crystal & space group & case & functional & remark & result \\
\hline
ZrTi2CuCd2 & I4/mmm & - & r²SCAN & - & volume per atom 18 A^3/atom \\
CsRb2BiF6 & R3 & +0.5% biaxial strain in the (0001) plane & HSEsol & - & theoretical Eg (direct) 6.207 eV; strain energy 0.171 meV atom⁻¹; mean biaxial stress (tension positive) 0.234 GPa \\
BeZn3S4 & P-43m & +1.6% uniaxial strain along [001], other dimensions held & HSE & - & theoretical energy gap 3.9 eV \\
rhombohedral In2Al2As3P & R3m, #160 & - & GGA-PBEsol & - & minimum optical phonon frequency ω_min at the Γ point (imaginary modes negative) 41.97 cm-1 \\
La2Ag & I4/mmm & - & HSE & - & mean carrier speed at the Fermi energy 3.093 10⁵ m/s \\
orthorhombic Ga6NPSb4 & Pmm2, #25 & - & PET-OMat-S (machine-learned potential) & - & maximum zone-centre vibrational frequency of the computational cell 531.1 cm-1 \\
hexagonal SrCuBi & P-6m2, #187 & - & r²SCAN & - & minimum optical phonon frequency ω_min at the Γ point (imaginary modes negative) 66.72 cm-1 \\
orthorhombic Pt2Ni2CuRu3 & Fmmm, #69 & +2% (001) biaxial strain & GGA-PBEsol & without LO-TO splitting & ω_max(Γ) 257 cm-1 \\
rhombohedral BaSr2In4O9 & R32, #155 & - & vdW-DF-cx & doubtful: it includes the strain energy of another functional's geometry & heat of formation -2.2 eV/atom \\
KLaSSe & R3m & - & r2SCAN+SOC & doubtful: it includes the strain energy of another functional's geometry & heat of formation -2.2 eV/atom \\
Ga3NPAs & Imm2 & on the lattice of Al3NPAs & HSE & - & theoretical Eg (direct) 0.756 eV \\
tetragonal Cu2Ag2SnSb & P4mm, #99 & - & r2SCAN+rVV10 & - & theoretical energy gap 0.0 eV \\